{"compound": "Ge1 S1", "space_group": "P3m1, No. 156", "method": "r2SCAN+rVV10", "electron effective mass m* [m_e]": 0.42}
{"compound": "Ga3 Na3 O8 V1", "space_group": "C2/m, No. 12", "method": "r2SCAN+U", "electron effective mass m* [m_e]": 6.10}